Simulation summary

Q: What does HSE06 give for interstitial Co in 4H-SiC (P63mc) (4H polytype, charge 0, spin 1/2, about Cs symmetry, nucleus: Co with 4 C at 1.94 to 2.03 Å and 6 Si at 2.20 to 2.32 Å, part of the defect and with the most spin) (remark: transition-metal guests' couplings missed their lab check; this charge is never the stable one; the orbital term is left out, and may be large)?
A: The principal ⁵⁹Co hyperfine value (smallest in size) is 120 MHz, the principal ⁵⁹Co hyperfine value (middle in size) is -125 MHz, the principal ⁵⁹Co hyperfine value (largest in size) is -371 MHz and the core-polarization part of the isotropic ⁵⁹Co hyperfine coupling is -211 MHz.